Simulation summary

interstitial Ga near the interface of amorphous HfO2 on amorphous InGaZn4O7, 5.0 Å into the amorphous HfO2 from interface 1, bonded to 6 O at charge +3
functional: HISS
remark: one site in one model; shallow levels aren't counted
stable charge across the gap of amorphous InGaZn4O7: 3 e

silicon substituting for aluminum near the interface of amorphous Al₂O₃ on amorphous InGaZn₄O₇, distance to interface 1 = 2.0 Å, in a-Al₂O₃, O coordination number 4
functional: HSE06
remark: one site in one model; shallow levels aren't counted
stable charge across the gap of amorphous InGaZn4O7: 1 e